Simulation summary

crystal, system, method, remark, result
"amorphous mixed oxide of indium, gallium and zinc in the atomic proportions 1:1:2", "O vacancy (charge +1; the missing O was bonded to 1 Ga and 2 Zn; nearest metals Ga at 1.8 Å, Zn at 2.0 Å, Zn at 2.4 Å, Zn at 3.5 Å and Zn at 3.7 Å)", DFT-r2SCAN, not checked against measurements; a learned potential made the glass; this form is never the stable one in HSE06, "root-mean-square width of the entire electron spin resonance spectrum arising from indium, gallium and hydrogen hyperfine interactions 57.8 mT; standard deviation of the complete electron paramagnetic resonance line shape from hyperfine coupling to all indium, gallium and hydrogen nuclei but the single largest contributor 9.8 mT; spin-density participation ratio normalised to a cell of about 160 atoms 0.049"
"InGaZnO₄ (amorphous, low density, 5.53 g/cm³)", "O vacancy (charge +1; the missing O was bonded to 1 In, 1 Ga and 1 Zn; nearest metals In at 2.3 Å, Zn at 2.3 Å, Ga at 2.6 Å, Zn at 3.2 Å and Zn at 3.4 Å)", HSE06 on r2SCAN geometries, not checked against measurements; a learned potential made the glass; it may ionize in a larger cell, "root-mean-square width of the entire electron spin resonance spectrum arising from indium, gallium and hydrogen hyperfine interactions 587.7 mT; standard deviation of the complete electron paramagnetic resonance line shape from hyperfine coupling to all indium, gallium and hydrogen nuclei but the single largest contributor 21.7 mT; spin-density participation ratio normalised to a cell of about 170 atoms 0.025"
amorphous In-Ga-Zn oxide (In:Ga:Zn = 2:1:1), "O vacancy holding two H (charge +1; as two H on metals; the missing O was bonded to 1 In, 1 Ga and 1 Zn; nearest metals Zn at 1.7 Å, Ga at 2.0 Å, In at 2.3 Å, Ga at 2.8 Å and Zn at 3.6 Å)", HSE06 on r2SCAN geometries, not checked against measurements; a learned potential made the glass; the structure isn't a minimum in HSE06; this form is never the stable one in HSE06, "root-mean-square width of the entire electron spin resonance spectrum arising from indium, gallium and hydrogen hyperfine interactions 18.7 mT; standard deviation of the complete electron paramagnetic resonance line shape from hyperfine coupling to all indium, gallium and hydrogen nuclei but the single largest contributor 13.9 mT; spin-density participation ratio normalised to a cell of about 170 atoms 0.049"
"amorphous mixed oxide of indium, gallium and zinc in the atomic proportions 1:3:2", "O vacancy holding one H (charge 0; as H on metal; the missing O was bonded to 2 Ga and 1 Zn; nearest metals Ga at 1.6 Å, Ga at 1.9 Å, Zn at 2.2 Å, Ga at 3.2 Å and Ga at 3.3 Å)", LAK on r2SCAN geometries, not checked against measurements; a learned potential made the glass; this form is never the stable one in HSE06, "root-mean-square width of the entire electron spin resonance spectrum arising from indium, gallium and hydrogen hyperfine interactions 91.7 mT; standard deviation of the complete electron paramagnetic resonance line shape from hyperfine coupling to all indium, gallium and hydrogen nuclei but the single largest contributor 7.4 mT; spin-density participation ratio normalised to a cell of about 170 atoms 0.037"
"amorphous mixed oxide of indium, gallium and zinc in the atomic proportions 1:2:1", "O vacancy (charge +1; the missing O was bonded to 1 In and 2 Ga; nearest metals In at 1.7 Å, Ga at 2.0 Å, Ga at 2.0 Å, Ga at 3.6 Å and Ga at 3.8 Å)", HSE06 on r2SCAN geometries, not checked against measurements; a learned potential made the glass; this form is never the stable one in HSE06, "root-mean-square width of the entire electron spin resonance spectrum arising from indium, gallium and hydrogen hyperfine interactions 628.6 mT; standard deviation of the complete electron paramagnetic resonance line shape from hyperfine coupling to all indium, gallium and hydrogen nuclei but the single largest contributor 9.0 mT; spin-density participation ratio normalised to a cell of about 170 atoms 0.024"
a-GaZnO (Ga:Zn = 1:1), "O vacancy (charge +1; the missing O was bonded to 2 Ga and 2 Zn; nearest metals Ga at 1.9 Å, Zn at 1.9 Å, Zn at 2.5 Å, Zn at 3.0 Å and Ga at 3.1 Å)", DFT-r2SCAN, not checked against measurements; a learned potential made the glass; this form is never the stable one in HSE06, "root-mean-square width of the entire electron spin resonance spectrum arising from indium, gallium and hydrogen hyperfine interactions 39.2 mT; standard deviation of the complete electron paramagnetic resonance line shape from hyperfine coupling to all indium, gallium and hydrogen nuclei but the single largest contributor 7.3 mT; spin-density participation ratio normalised to a cell of about 160 atoms 0.057"
a-InGaO (In:Ga = 1:2), "O vacancy (charge +1; the missing O was bonded to 2 In and 2 Ga; nearest metals Ga at 1.8 Å, In at 2.1 Å, In at 2.2 Å, Ga at 2.5 Å and Ga at 3.8 Å)", HSE06 on r2SCAN geometries, not checked against measurements; a learned potential made the glass; this form is never the stable one in HSE06, "root-mean-square width of the entire electron spin resonance spectrum arising from indium, gallium and hydrogen hyperfine interactions 68.8 mT; standard deviation of the complete electron paramagnetic resonance line shape from hyperfine coupling to all indium, gallium and hydrogen nuclei but the single largest contributor 33.8 mT; spin-density participation ratio normalised to a cell of about 180 atoms 0.039"
amorphous Ga₂O₃ (a-Ga₂O₃), "O vacancy (charge +1; the missing O was bonded to 3 Ga; nearest metals Ga at 1.7 Å, Ga at 1.9 Å, Ga at 2.1 Å, Ga at 3.0 Å and Ga at 3.5 Å)", LAK on r2SCAN geometries, not checked against measurements; a learned potential made the glass; this form is never the stable one in HSE06, "root-mean-square width of the entire electron spin resonance spectrum arising from indium, gallium and hydrogen hyperfine interactions 70.1 mT; standard deviation of the complete electron paramagnetic resonance line shape from hyperfine coupling to all indium, gallium and hydrogen nuclei but the single largest contributor 13.1 mT; spin-density participation ratio normalised to a cell of about 180 atoms 0.042"
"amorphous mixed oxide of indium, gallium and zinc in the atomic proportions 1:4:1", "O vacancy holding two H (charge +1; as H2; the missing O was bonded to 3 Ga; nearest metals Ga at 1.9 Å, Ga at 2.4 Å, Ga at 2.8 Å, Ga at 3.0 Å and Ga at 3.2 Å)", DFT-r2SCAN, not checked against measurements; a learned potential made the glass; this form is never the stable one in HSE06, "root-mean-square width of the entire electron spin resonance spectrum arising from indium, gallium and hydrogen hyperfine interactions 138.1 mT; standard deviation of the complete electron paramagnetic resonance line shape from hyperfine coupling to all indium, gallium and hydrogen nuclei but the single largest contributor 13.0 mT; spin-density participation ratio normalised to a cell of about 170 atoms 0.023"
"amorphous mixed oxide of indium, gallium and zinc in the atomic proportions 1:3:6", "O vacancy (charge +1; the missing O was bonded to 1 Ga and 3 Zn; nearest metals Zn at 2.1 Å, Zn at 2.2 Å, Zn at 2.5 Å, Ga at 2.5 Å and Ga at 3.1 Å)", DFT-r2SCAN, not checked against measurements; a learned potential made the glass; this form is never the stable one in HSE06, "root-mean-square width of the entire electron spin resonance spectrum arising from indium, gallium and hydrogen hyperfine interactions 47.6 mT; standard deviation of the complete electron paramagnetic resonance line shape from hyperfine coupling to all indium, gallium and hydrogen nuclei but the single largest contributor 26.5 mT; spin-density participation ratio normalised to a cell of about 150 atoms 0.054"
amorphous Ga-Zn oxide (Ga:Zn = 5:1), "O vacancy (charge +1; the missing O was bonded to 3 Ga; nearest metals Ga at 1.6 Å, Ga at 2.7 Å, Ga at 2.8 Å, Ga at 3.1 Å and Ga at 3.4 Å)", DFT-r2SCAN, not checked against measurements; a learned potential made the glass; this form is never the stable one in HSE06, "root-mean-square width of the entire electron spin resonance spectrum arising from indium, gallium and hydrogen hyperfine interactions 158.5 mT; standard deviation of the complete electron paramagnetic resonance line shape from hyperfine coupling to all indium, gallium and hydrogen nuclei but the single largest contributor 4.7 mT; spin-density participation ratio normalised to a cell of about 170 atoms 0.019"
amorphous Ga-Zn oxide (Ga:Zn = 1:2), "O vacancy (charge +1; the missing O was bonded to 4 Zn; nearest metals Zn at 1.8 Å, Zn at 2.0 Å, Zn at 2.1 Å, Ga at 2.9 Å and Zn at 3.0 Å)", LAK on r2SCAN geometries, not checked against measurements; a learned potential made the glass; this form is never the stable one in HSE06, "root-mean-square width of the entire electron spin resonance spectrum arising from indium, gallium and hydrogen hyperfine interactions 1.0 mT; standard deviation of the complete electron paramagnetic resonance line shape from hyperfine coupling to all indium, gallium and hydrogen nuclei but the single largest contributor 0.7 mT; spin-density participation ratio normalised to a cell of about 160 atoms 0.076"
a-GaZnO (Ga:Zn = 1:5), "O vacancy (charge +1; the missing O was bonded to 1 Ga and 2 Zn; nearest metals Ga at 1.8 Å, Zn at 1.9 Å, Zn at 2.0 Å, Zn at 3.2 Å and Ga at 3.2 Å)", HSE06 on r2SCAN geometries, not checked against measurements; a learned potential made the glass; this form is never the stable one in HSE06, "root-mean-square width of the entire electron spin resonance spectrum arising from indium, gallium and hydrogen hyperfine interactions 22.5 mT; standard deviation of the complete electron paramagnetic resonance line shape from hyperfine coupling to all indium, gallium and hydrogen nuclei but the single largest contributor 1.5 mT; spin-density participation ratio normalised to a cell of about 150 atoms 0.071"
a-GaZnO (Ga:Zn = 2:1), "O vacancy holding one H (charge 0; as H on metal; the missing O was bonded to 2 Ga and 1 Zn; nearest metals Ga at 1.8 Å, Ga at 2.1 Å, Zn at 2.4 Å, Ga at 3.6 Å and Ga at 3.6 Å)", HSE06 on r2SCAN geometries, not checked against measurements; a learned potential made the glass; it may ionize in a larger cell; this form is never the stable one in HSE06, "root-mean-square width of the entire electron spin resonance spectrum arising from indium, gallium and hydrogen hyperfine interactions 154.8 mT; standard deviation of the complete electron paramagnetic resonance line shape from hyperfine coupling to all indium, gallium and hydrogen nuclei but the single largest contributor 11.3 mT; spin-density participation ratio normalised to a cell of about 170 atoms 0.020"
a-InZnO (In:Zn = 1:5), "interstitial H (charge 0; as H on metal; nearest metals Zn at 1.7 Å, Zn at 1.7 Å, In at 2.8 Å, Zn at 3.0 Å and In at 3.0 Å)", HSE06 on r2SCAN geometries, not checked against measurements; a learned potential made the glass; the structure isn't a minimum in HSE06; this form is never the stable one in HSE06, "root-mean-square width of the entire electron spin resonance spectrum arising from indium, gallium and hydrogen hyperfine interactions 11.3 mT; standard deviation of the complete electron paramagnetic resonance line shape from hyperfine coupling to all indium, gallium and hydrogen nuclei but the single largest contributor 8.5 mT; spin-density participation ratio normalised to a cell of about 150 atoms 0.051"
amorphous In-Ga-Zn oxide (In:Ga:Zn = 2:1:3), "O vacancy holding one H (charge 0; as H on metal; the missing O was bonded to 2 In, 1 Ga and 1 Zn; nearest metals In at 1.7 Å, In at 1.8 Å, Ga at 2.5 Å, Zn at 2.6 Å and Zn at 3.2 Å)", LAK on r2SCAN geometries, not checked against measurements; a learned potential made the glass; this form is never the stable one in HSE06, "root-mean-square width of the entire electron spin resonance spectrum arising from indium, gallium and hydrogen hyperfine interactions 264.9 mT; standard deviation of the complete electron paramagnetic resonance line shape from hyperfine coupling to all indium, gallium and hydrogen nuclei but the single largest contributor 142.6 mT; spin-density participation ratio normalised to a cell of about 160 atoms 0.057"
a-InZnO (In:Zn = 5:1), O vacancy (charge +1), HSE06 on r2SCAN geometries, not checked against measurements; a learned potential made the glass; such forms are almost never the stable ones; most sites may ionize in a larger cell, "rms width of the whole ESR spectrum from In, Ga and H hyperfine splittings (mean of 10 sites) 326.0 mT; rms width of the whole ESR spectrum from In, Ga and H hyperfine splittings (smallest of 10 sites) 193.1 mT; second-moment width √M2 of the whole EPR spectrum from In, Ga and H hyperfine couplings (highest of 10 sites) 463.2 mT; 1σ variation in the total rms hyperfine broadening of the ESR spectrum by In, Ga and H nuclei over 10 sites 95.1 mT"
amorphous In-Zn oxide (In:Zn = 1:1), "O vacancy (charge +1; the missing O was bonded to 1 In and 2 Zn; nearest metals Zn at 1.8 Å, In at 2.0 Å, Zn at 2.3 Å, Zn at 3.4 Å and Zn at 3.5 Å)", LAK on r2SCAN geometries, not checked against measurements; a learned potential made the glass; this form is never the stable one in HSE06, "root-mean-square width of the entire electron spin resonance spectrum arising from indium, gallium and hydrogen hyperfine interactions 323.4 mT; standard deviation of the complete electron paramagnetic resonance line shape from hyperfine coupling to all indium, gallium and hydrogen nuclei but the single largest contributor 4.2 mT; spin-density participation ratio normalised to a cell of about 160 atoms 0.048"
amorphous In2O3, "O vacancy (charge +1; the missing O was bonded to 3 In; nearest metals In at 1.9 Å, In at 2.0 Å, In at 2.9 Å, In at 3.6 Å and In at 3.7 Å)", LAK on r2SCAN geometries, not checked against measurements; a learned potential made the glass; it may ionize in a larger cell; this form is never the stable one in HSE06, "root-mean-square width of the entire electron spin resonance spectrum arising from indium, gallium and hydrogen hyperfine interactions 270.7 mT; standard deviation of the complete electron paramagnetic resonance line shape from hyperfine coupling to all indium, gallium and hydrogen nuclei but the single largest contributor 135.5 mT; spin-density participation ratio normalised to a cell of about 180 atoms 0.060"
a-InGaO (In:Ga = 1:5), "O vacancy (charge +1; the missing O was bonded to 1 In and 2 Ga; nearest metals Ga at 1.8 Å, In at 2.0 Å, Ga at 2.5 Å, Ga at 3.4 Å and Ga at 3.5 Å)", LAK on r2SCAN geometries, not checked against measurements; a learned potential made the glass, "root-mean-square width of the entire electron spin resonance spectrum arising from indium, gallium and hydrogen hyperfine interactions 387.5 mT; standard deviation of the complete electron paramagnetic resonance line shape from hyperfine coupling to all indium, gallium and hydrogen nuclei but the single largest contributor 22.8 mT; spin-density participation ratio normalised to a cell of about 180 atoms 0.040"
a-InZnO (In:Zn = 1:2), "interstitial H (charge 0; as H on metal; nearest metals Zn at 1.8 Å, Zn at 1.8 Å, Zn at 1.9 Å, Zn at 2.8 Å and In at 3.2 Å)", LAK on r2SCAN geometries, not checked against measurements; a learned potential made the glass; this form is never the stable one in HSE06, "root-mean-square width of the entire electron spin resonance spectrum arising from indium, gallium and hydrogen hyperfine interactions 14.8 mT; standard deviation of the complete electron paramagnetic resonance line shape from hyperfine coupling to all indium, gallium and hydrogen nuclei but the single largest contributor 6.9 mT; spin-density participation ratio normalised to a cell of about 160 atoms 0.063"